First-principles data

ωB97X-D3(BJ) gives gaseous Ir(OMe)3⁺ (doublet, cation of: trimethoxoiridium) a minimum center–ligand bond length r(Ir–O) of 1.788 Å, a largest Ir–O separation between centre and ligand of 1.803 Å, a smallest O–Ir–O bond angle of 116 ° and a largest O–Ir–O bond angle of 122 °.